Simulation summary

| compound | case | functional | remark | result |
|---|---|---|---|---|
| a-Si3N4 with an areal density of 4.3 per nm² for NH2 and 4.3 per nm² for NH | reaction [C5H7O2]* + Ti(NMe2)4 → NMe2* + [C5H7O2]Ti(NMe2)3 (Ti(NMe2)4 = tetrakis(dimethylamido)titanium) at a full inhibitor layer of acetylacetone (enol) (bound by Hacac + NH2* → C5H7O2* + NH3; 3.4 per nm²), less one molecule per cell,, 1.16 nm² cell, gas at 10 Pa | transition-state theory on optB88-vdW//r2SCAN+rVV10 | not checked against measurements; from a constrained structure, not a true saddle; its edge-sharing tetrahedra may be unusually reactive; one patch of a glass that a learned potential made; the slab has a lower form; with estimated vibrations | decadic logarithm of the rate coefficient in s⁻¹ for reaction out of the adsorbed state at 250 °C -23.7 |
| w-AlN | Mo substitutional on Al (Mo_Al), with the pure elements as reservoirs | HSE06 hybrid DFT | a hybrid suits this metal reservoir poorly; not checked against measurements | ΔE_f(q = -1) with the Fermi energy at the VBM 9.82 eV; ΔE_f(q = -2) with the Fermi energy at the VBM 14.88 eV |